We ran r²SCAN on ordered Hg<sub>0.2</sub>Zn<sub>0.8</sub>Te (space group R3m, no. 160) (pressurized to 2 GPa) (remark: without LO-TO splitting) and found that its highest zone-center phonon is 204 cm-1. When TaNiSi<sub>4</sub> (space group R-3m, no. 166) is calculated with MS0, the volume is 15 Å³/atom. When YSH (space group P6<sub>3</sub>/mmc, no. 194) (ε<sub>biax</sub> = +2% in the (11-20) plane, all other strains zero) is calculated with HSE, the lowest optical phonon at the zone centre (negative if imaginary) is 114.4 cm⁻¹. We ran DSH on Ra<sub>2</sub>YBiO<sub>6</sub> (space group C2/m, no. 12) and found that its calculated smallest direct gap is 4.941 eV. When ordered CdS<sub>0.25</sub>Se<sub>0.75</sub> (space group Pm, no. 6) is calculated with r2SCAN-L, the volume is 28 Å³/atom. When VZr<sub>3</sub>Ti<sub>2</sub>N<sub>6</sub> (space group P-3m1, no. 164) (lattice parameters set to HfZr<sub>3</sub>Ti<sub>2</sub>N<sub>6</sub> values) is calculated with HSE, the density of states within about 0.4 eV of the Fermi level is 0.385 states/eV per atom. When La2Ag6AlGa3 (space group P-6m2) (on the lattice of Sr2Ag6AlGa3) is calculated with r²SCAN (remark: without LO-TO splitting), the highest zone-center phonon is 262 cm-1. When PbCdSn2Se4 (space group P2/m) (+1.5% uniaxial strain along [100]) is calculated with GGA-PBEsol, the lowest optical phonon at the zone centre (negative if imaginary) is 35.45 cm⁻¹.